Calculations on HfMoCN (R3m) with PET-OMat-S (machine-learned potential) (remark: without LO-TO splitting) yield a highest-frequency Γ mode without LO–TO splitting of 647 1/cm.

With PBE, we obtain for Li2O (Fm-3m) (+0.8% biaxial strain in the (111) plane) an E(ε) − E(0) of 0.563 meV atom⁻¹ and an average in-plane stress (tensile positive) of 1.337 GPa.